Simulation summary

Q: What does transition-state theory on optB88-vdW//r2SCAN+rVV10 give for RuO4 adsorbed on a full inhibitor layer of butyl(dimethylamino)dimethylsilane (bound by SiMe2(nBu)(NMe2) + H* → SiC6H15* + C2H7N; 0.7 per nm²) on methylated amorphous SiO2 as a model for SiOCH, with 2.8 Si–CH3 nm⁻² and 1.4 OH nm⁻² (lateral cell area: 1.45 nm²) (remark: not checked against measurements; one patch of a glass that a learned potential made; the slab may have a lower form; with estimated vibrations)?
A: The Arrhenius Ea for molecular desorption at 250 °C is 0.44 eV, the log10 k_des (k_des in s⁻¹) for desorption of the intact molecule at 150 °C is 10.1, the log10 k_des (k_des in s⁻¹) for desorption of the intact molecule at 250 °C is 11.2 and the log10 k_des (k_des in s⁻¹) for desorption of the intact molecule at 350 °C is 11.8.

Task: estimate the PBEsol on rescaled r2SCAN geometries result for an additional H atom in a-Ni50Zr50 (mean of per-cell values, equilibrium occupation probability of 0.5 for the minimum-energy site, ideal gaseous H2) (remark: the same calculation in r2SCAN missed its lab check on diffusion barriers; the glass itself settled at a site, which makes this unsure; a learned potential made the glass).
Answer: log₁₀(P_gas/1 bar) at T = 25 °C -24.4, log₁₀(P_gas/1 bar) at T = 100 °C -18.1 and log₁₀(P_gas/1 bar) at T = 400 °C -6.9

Task: estimate the r2SCAN-D4/SMD//B3LYP-D4 result for Si-N bond scission by aqueous NH3 in Si(NHSiH3)2F-NHSiH3 (a model cluster for Si3N4) (3 added explicit waters, c(etchant) = 1 mol/L, along the associative path) (remark: this method missed its lab check; ωB97M-V's Si-N barriers are far below those from measured etch rates).
Answer: overall free-energy barrier ΔG‡ (25 °C, largest climb from the reactants or any earlier minimum) 76.2 kJ mol⁻¹ and log10 of the Eyring rate constant per bond (s⁻¹) at 25 °C and 1 M etchant -0.6

Task: estimate the transition-state theory on HSE06-D3(BJ)//r2SCAN+rVV10 result for the reaction SiCl2(g) + H* → SiHCl2* (insertion in a surface bond) at a surface Si atom on H-covered Si0.75Ge0.25(001)-2×1, strained to the lattice of Si (−1.0%) (2.36 nm² cell) (remark: not checked against measurements; one random arrangement of the alloy).
Answer: log10 r (r in s⁻¹ per free site), from the gas phase at 1 Torr and 400 °C 2.2, log10 r (r in s⁻¹ per free site), from the gas phase at 1 Torr and 600 °C 2.0, log10 r (r in s⁻¹ per free site), from the gas phase at 1 Torr and 800 °C 2.0, log10 r (r in s⁻¹ per free site), from the gas phase at 1 Torr and 1000 °C 2.0, log10[k(400 °C)/s⁻¹], starting from the adsorbed state 6.6 and log10[k(600 °C)/s⁻¹], starting from the adsorbed state 7.9

Task: estimate the rev-vdW-DF2 result for atomic H adsorbed on Mo(110) precovered with 1.7 PhEt per nm² (1.75 nm² cell, PhEt: ethylbenzene) (remark: the search may have missed a lower arrangement of the layer).
Answer: q_Bader(ads) -0.47 e, adsorption-induced work function change -0.01 eV and highest harmonic vibrational frequency of the adsorbate 1145 cm⁻¹

Q: What does PBE0-D3(BJ)//ωB97X-D3(BJ) give for the gas-phase dissociative electron attachment e⁻ + Hacac → CH3C(OH)CHCO⁻ (rearranged) + CH3 (parent molecule: acetylacetone (enol)) (remark: not checked against measurements)?
A: The reaction threshold energy from thermochemistry at 0 K is 1.02 eV.

Q: What does r2SCAN+rVV10 give for CH4 on an a-HfO2 surface with an OH density of 6.7 nm⁻² (undissociated, 0.84 molecules/nm²) (remark: one small patch, and a learned potential made the glass)?
A: The total Bader charge summed over the adsorbate atoms, net of nuclear charge is -0.01 e and the adsorbate-induced shift of the vacuum level is 0.00 eV.

Q: What does scalar-relativistic PBE0 give for a two-atom system of uncharged Rh and In in free space (lowest state found, E(AB) − E(A) − E(B)) (remark: not checked against measurements)?
A: The E_int at R = 0.35 Å is 8582.5 eV, the E_int at R = 0.4 Å is 5897.3 eV, the E_int at R = 0.45 Å is 4238.2 eV, the E_int at R = 0.5 Å is 3145.4 eV, the E_int at R = 0.6 Å is 1796.3 eV and the E_int at R = 0.7 Å is 1024.8 eV.